Computed values

At the r2SCAN+rVV10 with HSE06 band edges level, Zr(Ac) in Ac2Cs2Se6Zr [#12] (remark: further charges may be stable) shows an emission bandwidth at 300 K for hole capture by a center of charge 0 of 0.31 eV.